Simulation summary

the asymmetric 48.9° grain boundary (1 -4 0)/(-10 -2 7) (Σ51) in bcc W was studied in r²SCAN (remark: not checked against measurements), where its grain boundary energy equals 2.93 J/m².